Computed values

With r2SCAN+SOC, we obtain for p-type carriers in WMo2S6 in P3m1 (remark: The undoped crystal's own electrons and holes change the coefficient by 10 μV/K or more up to 10¹⁸ per cm³ at 900 K, and the second set's often at heavier doping and lower temperature too. Those values hang on the gap, and on giving electrons and holes the same relaxation time. r2SCAN usually makes a gap too narrow. HSE06 gives these bands a gap of 1.45 eV) a maximum power factor per unit relaxation time (PF/τ) for Seebeck magnitudes ≥ 100 μV/K at 300 K of 2.9 ×10¹⁰ W/(m K² s) and a maximum power factor per unit relaxation time (PF/τ) for Seebeck magnitudes ≥ 100 μV/K at 600 K of 9.9 ×10¹⁰ W/(m K² s).
Calculations on holes in CaAl2O4 in P21/c with r2SCAN+SOC (remark: The holes are so heavy that they may hop rather than move in bands, which the calculation assumes) yield a maximum power factor divided by relaxation time at 900 K of 3.7 ×10¹⁰ W/(m K² s).
Calculations on p-type carriers in ordered W0.75Mo0.25Se2 in P-6m2 with HSE06+SOC yield a maximum power factor divided by relaxation time at 300 K of 8.5 ×10¹⁰ W/(m K² s), a maximum power factor divided by relaxation time at 600 K of 20 ×10¹⁰ W/(m K² s) and a maximum power factor divided by relaxation time at 900 K of 31 ×10¹⁰ W/(m K² s).
Calculations on electron carriers in CaSb2Te4 in R-3m with HSE06+SOC yield a maximum power factor per unit relaxation time (PF/τ) for Seebeck magnitudes ≥ 100 μV/K at 900 K of 18 ×10¹⁰ W/(m K² s).
Calculations on electron carriers in Ba3LaScS6 in R-3c with HSE06+SOC yield a maximum power factor divided by relaxation time at 900 K of 34 ×10¹⁰ W/(m K² s).
With HSE06+SOC, we obtain for p-type carriers in La6ZnGe2S14 in P3 a maximum power factor divided by relaxation time at 600 K of 11 ×10¹⁰ W/(m K² s) and a maximum power factor divided by relaxation time at 900 K of 17 ×10¹⁰ W/(m K² s).
With HSE06+SOC, we obtain for holes in Ba3SrBi2O9 in P-3m1 a maximum power factor divided by relaxation time at 300 K of 33 ×10¹⁰ W/(m K² s), a maximum power factor divided by relaxation time at 600 K of 51 ×10¹⁰ W/(m K² s) and a maximum power factor divided by relaxation time at 900 K of 56 ×10¹⁰ W/(m K² s).
With HSE06+SOC, we obtain for electron carriers in BaNiN3 in C2/m a maximum power factor divided by relaxation time at 300 K of 8.4 ×10¹⁰ W/(m K² s), a maximum power factor divided by relaxation time at 600 K of 15 ×10¹⁰ W/(m K² s) and a maximum power factor divided by relaxation time at 900 K of 19 ×10¹⁰ W/(m K² s).
With HSE06+SOC, we obtain for p-type carriers in silicon dioxide in P6_322 a maximum power factor divided by relaxation time at 600 K of 38 ×10¹⁰ W/(m K² s) and a maximum power factor divided by relaxation time at 900 K of 46 ×10¹⁰ W/(m K² s).
With HSE06+SOC, we obtain for electron carriers in ordered SnTe0.2Se0.8 in C2/m a maximum power factor divided by relaxation time at 900 K of 81 ×10¹⁰ W/(m K² s).
Calculations on p-type carriers in Cd4SiS6 in Cc with r2SCAN+SOC yield a maximum power factor divided by relaxation time at 300 K of 11 ×10¹⁰ W/(m K² s).
With r2SCAN+SOC, we obtain for electron carriers in Bi2MgTe4 in R-3m (remark: The undoped crystal's own electrons and holes change the coefficient by 10 μV/K or more up to 10¹⁸ per cm³ at 300 K, up to 10¹⁹ at 600 K and up to 10¹⁹ at 900 K, and the second set's often at heavier doping and lower temperature too. Those values hang on the gap, and on giving electrons and holes the same relaxation time. r2SCAN usually makes a gap too narrow. HSE06 gives these bands a gap of 0.16 eV) a maximum power factor divided by relaxation time at 300 K of 3.6 ×10¹⁰ W/(m K² s) and a maximum power factor divided by relaxation time at 600 K of 10 ×10¹⁰ W/(m K² s).
Calculations on p-type carriers in KH4F5 in I4_1/a with HSE06+SOC (remark: The holes are so heavy that they may hop rather than move in bands, which the calculation assumes) yield a maximum power factor divided by relaxation time at 300 K of 3.1 ×10¹⁰ W/(m K² s), a maximum power factor divided by relaxation time at 600 K of 2.9 ×10¹⁰ W/(m K² s) and a maximum power factor divided by relaxation time at 900 K of 2.8 ×10¹⁰ W/(m K² s).
Calculations on holes in TlH5P2O8 in C2/c with HSE06+SOC yield a maximum power factor divided by relaxation time at 300 K of 4.6 ×10¹⁰ W/(m K² s), a maximum power factor divided by relaxation time at 600 K of 7.8 ×10¹⁰ W/(m K² s) and a maximum power factor divided by relaxation time at 900 K of 8.9 ×10¹⁰ W/(m K² s).
Calculations on p-type carriers in Sr4ZrN4 in P-1 with r2SCAN+SOC (remark: The undoped crystal's own electrons and holes change the coefficient by 10 μV/K or more up to 10¹⁸ per cm³ at 900 K, and the second set's often at heavier doping and lower temperature too. Those values hang on the gap, and on giving electrons and holes the same relaxation time. r2SCAN usually makes a gap too narrow. HSE06 gives these bands a gap of 1.76 eV) yield a maximum power factor divided by relaxation time at 900 K of 16 ×10¹⁰ W/(m K² s).
With HSE06+SOC, we obtain for electrons in Nb2S9 in P-1 a maximum power factor divided by relaxation time at 600 K of 16 ×10¹⁰ W/(m K² s) and a maximum power factor divided by relaxation time at 900 K of 16 ×10¹⁰ W/(m K² s).
With r2SCAN+SOC, we obtain for electron carriers in arsenic(III) selenide in P-3m1 (remark: The undoped crystal's own electrons and holes change the coefficient by 10 μV/K or more up to 10¹⁸ per cm³ at 600 K and up to 10¹⁹ at 900 K, and the second set's often at heavier doping and lower temperature too. Those values hang on the gap, and on giving electrons and holes the same relaxation time. r2SCAN usually makes a gap too narrow. HSE06 gives these bands a gap of 0.83 eV) a maximum power factor divided by relaxation time at 600 K of 49 ×10¹⁰ W/(m K² s) and a maximum power factor divided by relaxation time at 900 K of 98 ×10¹⁰ W/(m K² s).
Calculations on holes in Sr2CaAsN in Imma with HSE06+SOC yield a maximum power factor divided by relaxation time at 300 K of 6.0 ×10¹⁰ W/(m K² s), a maximum power factor divided by relaxation time at 600 K of 22 ×10¹⁰ W/(m K² s) and a maximum power factor divided by relaxation time at 900 K of 41 ×10¹⁰ W/(m K² s).
With r2SCAN+SOC, we obtain for p-type carriers in AgMgAlF6 in P-31c (remark: The holes are so heavy that they may hop rather than move in bands, which the calculation assumes) a maximum power factor divided by relaxation time at 300 K of 19 ×10¹⁰ W/(m K² s).
Calculations on electron carriers in TiMo2Se4S2 in P3m1 with r2SCAN+SOC (remark: The undoped crystal's own electrons and holes change the coefficient by 10 μV/K or more up to 10²¹ per cm³ at 300 K, up to 10²¹ at 600 K and up to 10²¹ at 900 K, and the second set's often at heavier doping and lower temperature too. Those values, of which some even have their sign reversed, hang on the overlap, and on giving electrons and holes the same relaxation time. r2SCAN can close a real gap. HSE06 gives these bands a gap of 0.05 eV) yield a maximum power factor divided by relaxation time at 300 K of 5.1 ×10¹⁰ W/(m K² s), a maximum power factor divided by relaxation time at 600 K of 5.9 ×10¹⁰ W/(m K² s) and a maximum power factor divided by relaxation time at 900 K of 1.4 ×10¹⁰ W/(m K² s).
With HSE06+SOC, we obtain for electron carriers in KAs4O6(N3) in P6/mmm a maximum power factor per unit relaxation time (PF/τ) for Seebeck magnitudes ≥ 100 μV/K at 600 K of 9.9 ×10¹⁰ W/(m K² s).
Calculations on electron carriers in Ca2MgBiSb in Cmc2_1 with HSE06+SOC yield a maximum power factor per unit relaxation time (PF/τ) for Seebeck magnitudes ≥ 100 μV/K at 900 K of 18 ×10¹⁰ W/(m K² s).
With HSE06+SOC, we obtain for electron carriers in lanthanum copper oxyselenide in P4/nmm a maximum power factor divided by relaxation time at 300 K of 6.9 ×10¹⁰ W/(m K² s), a maximum power factor divided by relaxation time at 600 K of 32 ×10¹⁰ W/(m K² s) and a maximum power factor divided by relaxation time at 900 K of 66 ×10¹⁰ W/(m K² s).
With r2SCAN+SOC, we obtain for electrons in W3Se2S4 in P3m1 (remark: The undoped crystal's own electrons and holes change the coefficient by 10 μV/K or more up to 10¹⁸ per cm³ at 900 K, and the second set's often at heavier doping and lower temperature too. Those values hang on the gap, and on giving electrons and holes the same relaxation time. r2SCAN usually makes a gap too narrow. HSE06 gives these bands a gap of 1.06 eV) a maximum power factor per unit relaxation time (PF/τ) for Seebeck magnitudes ≥ 100 μV/K at 300 K of 11 ×10¹⁰ W/(m K² s).